First-principles data

| Crystal | Symmetry | Method | Result |
|---|---|---|---|
| WSi | P4/nmm | DFT-r2SCAN | shear modulus of elasticity 181 GPa; E-modulus 440 GPa |
| MnMg2F6 | P42/mnm | r2SCAN+U | ΔEf -3.54 eV atom⁻¹ |